DFT results

Calculations on KGaTe2 in I-42d with M06-SX yield a calculated E_g of 2.2 eV.